Calculated properties

With GLLB-SC, we obtain for GeSiO₄ [Cmmm, No. 65] (+1.6% axial strain in the [100] direction) an electron effective mass of 0.38 m_e.
Calculations on CsLiMoS₄ [F4̄3m, No. 216] with vdW-DF-cx yield an electron effective mass of 3.13 m_e.
Calculations on ScInN₂ [P4/mmm, No. 123] with r2SCAN meta-GGA yield an electron effective mass of 0.12 m_e.
With r2SCAN meta-GGA, we obtain for LaSb₃O₉ [C222₁, No. 20] an electron effective mass of 0.53 m_e.
Calculations on Ge₂SbAsS₅ [P3m1, No. 156] with DFT-LDA yield an electron effective mass of 0.43 m_e.
With DFT-LDA, we obtain for TiSiC₂ [P3m1, No. 156] (+3% biaxial strain in (0001), no Poisson relaxation) an electron effective mass of 0.87 m_e.
With mBJ, we obtain for BiPb₂TaO₆ [Fm3̄m, No. 225] an electron effective mass of 0.43 m_e.
With PBE+D3(BJ), we obtain for ScSbSe₂Te [R3m, No. 160] an electron effective mass of 1.38 m_e.
Calculations on NaScF4 [P-6] (+2% biaxial strain in the (11-20) plane) with DFT (PBEsol) (remark: doubtful) yield an electron effective mass of 6.52 m_e.
Calculations on CsLaMoO₅ [P4/nmm, No. 129] (pressure: 9 GPa) with DFT (PBEsol) (remark: doubtful) yield an electron effective mass of 4.15 m_e.
Calculations on SnSi₃O₈ [C2/m, No. 12] (pressure: 9 GPa) with WC yield an electron effective mass of 0.41 m_e.
With DFT (PBE), we obtain for CdZn₄Se₅ [I4̄m2, No. 119] (+2.4% biaxial strain in (001), no Poisson relaxation) an electron effective mass of 0.07 m_e.
With DFT-LDA, we obtain for CdMnS₂ [Cm, No. 8] an electron effective mass of 0.24 m_e.
With DFT (PBE), we obtain for MgGe₂ZnO₄ [P3m1, No. 156] an electron effective mass of 1.11 m_e.
With DFT-LDA, we obtain for PbGeO₂ [Cm, No. 8] (pressure: 2 GPa) an electron effective mass of 0.44 m_e.
Calculations on NaI [Fm-3m] with DFT (PBEsol) yield an electron effective mass of 0.26 m_e.